DFT results

DFT (r2SCAN) gives an ordered alloy with Nb on 1 of 8 Ti sites in TiN [Fm-3m] (neutral Ti7NbN8 cell of symmetry Fm-3m, in tension along [100], other stresses relaxed) a minimum Ti–N distance at maximum stress among atoms that are neighbors in the unstrained crystal of 2.05 angstrom, a d_max(Ti–N) at peak stress over pairs that are neighbors at zero strain of 2.43 angstrom, a minimum Nb–N distance at maximum stress among atoms that are neighbors in the unstrained crystal of 2.13 angstrom and a d_max(Nb–N) at peak stress over pairs that are neighbors at zero strain of 2.40 angstrom.